Calculated properties

ordered Cs$_{0.75}$Rb$_{0.25}$HPo [Imm2, No. 44] by WC (remark: doubtful: it includes the strain energy of another functional's geometry) → ΔH$_f$ -0.57 eV atom⁻¹
TiCuGe [P-62m], on the lattice of TiPdGe by LAK → calculated E$_g$ 0.00 eV
CdZnPbO$_4$ [Imma, No. 74] by PET-OMat-S (machine-learned potential) → frequency of the lowest Γ-point optical mode (negative values denote imaginary frequencies) 49.20 cm-1, mean κ$_{lat}$ (T = 300 K) 7.000 W/(m·K), isotopically pure lattice thermal conductivity κ$_{pure}$ at 300 K, averaged over x, y and z 7.069 W/(m·K)
TiMoHfC$_3$ [P3m1, No. 156] by optB88-vdW → average volume per atom 13.8 A^3/atom
LaLu$_3$Se$_4$F$_4$ [Imm2, No. 44] by PBEsol → electron band mass 1.65 m0
HfRhPdSn [F-43m] by HSE06 → ΔH$_f$ -0.91 eV atom⁻¹
zinc-blende aluminum phosphide [F$\bar{4}$3m, No. 216] by r2SCAN+D3(BJ) → average volume per atom 20.3 A^3/atom
berndtite (tin disulfide) [P$\bar{3}$m1, No. 164], +4.5% shear deformation between [11$\bar{2}$0] and [1$\bar{1}$00] by HSE06+D3(BJ) → calculated E$_g$ 2.07 eV [observed: unstrained SnS2 (P-3m1): band gap = 2.2 eV (298 K, direct)]
Li3PO4 [P-3m1] by LDA → electron band mass 0.67 m0
NiCuAl$_2$ [R3m, No. 160] by PBEsol → frequency of the lowest Γ-point optical mode (negative values denote imaginary frequencies) 108.6 cm-1, phonon-limited in-plane resistivity ρ$_{ab}$ at 300 K 11.41 uOhm cm, phonon-induced electrical resistivity in the c direction at 300 K 5.945 uOhm cm, electron-phonon coupling strength λ 0.261, electron MFP at 300 K 14.56 nm
ordered Ge$_{0.875}$Si$_{0.125}$ [Cm, No. 8] by MACE-MPA-0 (machine-learned potential) (remark: without LO-TO splitting) → highest phonon wavenumber at q = 0 (without LO–TO splitting) 344 cm-1
Sr$_6$N$_2$BiSb [Fm$\bar{3}$m, No. 225] by HSE06 → calculated E$_g$ 0.91 eV
Al$_3$NAs$_2$ [I$\bar{4}$m2, No. 119], +1.5% [110] uniaxial strain, lateral dimensions fixed by r2SCAN → calculated minimum direct energy gap 0.682 eV
anatase (titanium dioxide), ε$_{biax}$ = +1% in the (100) plane by r2SCAN → unit-cell parameter c 9.686 Å, density ρ 3.813 g cm⁻³, ⟨d$_{NN}$⟩ 1.938 Å, shortest Ti–neighbor distance in the first coordination shell 1.929 Å, maximum distance from Ti to its first-shell neighbors 2.016 Å, out-of-plane strain ε$_⊥$ for the (100) orientation -0.804 % [observed: unstrained TiO2 (anatase, I41/amd): a = 3.784, c = 9.515 Å, density = 3.893 g/cm³ (298 K, X-ray diffraction)]
InFBrI [R3m, No. 160] by rVV10 → average volume per atom 25.5 A^3/atom
rubidium arsenate [P6$_3$, No. 173] by PBEsol → modulus of rigidity (Hill average) 3.56 GPa, E$_{Hill}$ 9.48 GPa, C$_{11}$ 11.10 GPa, C$_{12}$ 7.24 GPa, C$_{13}$ 8.84 GPa